Calculated properties

crystal; symmetry; theory; average DOS within approximately ±0.2 eV of the Fermi level [states/eV per atom]; maximum atom-resolved spin moment [Bohr magnetons]
Al₃NiCoIr; P3m1, no. 156; vdW-DF-cx; 0.666; 0.000